Simulation summary

Within r²SCAN, RbAs2F7 [C2/c, #15] is found to have a V/N of 17 Å³ per atom.
Within RPBE, LiPd2Si [Fm-3m] (compare: mixture) is found to have a volume calculated with the RPBE functional of 13.50 Å³ per atom and a RPBE formation energy of -0.658 eV atom⁻¹.
Within r2SCAN+rVV10, CsAl2F7 [P6/m] is found to have a rigidity modulus of 32 GPa and a tensile modulus of 79 GPa.
Within r2SCAN+rVV10, KAsF6 [R-3] is found to have a bulk modulus B_0 of 27 GPa.
Within r²SCAN, Rb3Ag2AuP2 [C2/m, #12] is found to have a V/N of 29 Å³ per atom.
CuMgGeO4 [Imma, #74] was studied in r²SCAN, where its formation energy per atom equals -1.9 eV atom⁻¹.
GdMgPd2 [Fm-3m, #225] was studied in r²SCAN, where its V/N equals 19 Å³ per atom.
KAlO2 (potassium metaaluminate) [I-42d, #122] (ion: K, by: vacancy) was studied in the learned potential PET-MAD (on structures that it relaxed and DFT didn't), where its potassium vacancy migration energy E_m (machine-learning interatomic potential) equals 0.11 eV and its MLIP migration energy for three-dimensional vacancy-mediated K diffusion equals 0.11 eV.
Within r2SCAN+rVV10, MgPtO3 [R-3, #148] is found to have a theoretical density of 8.33 g/cm^3, an energy relative to competing phases of 9 meV atom⁻¹ and a crystal binding energy relative to isolated atoms of 4.91 eV atom⁻¹.
Within r2SCAN+U, LiCoP3O9 [P1, #1] (remark: the magnetic order is undecided) is found to have a net spin moment of 0.2 Bohr magnetons per atom.
cubic Heusler LuPt2In (compare: structure) was studied in PBE against the same structure, where its ΔE_PBE relative to the trial's reported lower-energy structure equals 26 meV atom⁻¹.
LiHoO2 [P21/c, #14] was studied in r2SCAN+rVV10 (remark: 4f moments left out), where its net spin moment equals 0.0 Bohr magnetons per atom.